Simulation summary

Formula  Space group  Case  Method  Result
Pt1 Sb2 Sr1  #65  -  HSE  bulk modulus B 58 GPa
Mg2 O3 Zn1  #139  +0.8% [001] uniaxial strain  PET-OMat-S+D3(BJ) (machine-learned potential)  volume per atom 10 Å³ per atom
2H-Au  -  -  HISS  N(E) within ~0.2 eV of EF 0.249 states/eV per atom
Co4 Mn1 Ti3  #229  -  r2SCAN+rVV10  net magnetic moment μ 0.8 μB per atom